DFT results

r²SCAN run on V3Mn3O8 (#12) finished: volume = 11 Å3/atom
PBE run on TiCu2K2S4 (#132) finished: volume = 22 Å3/atom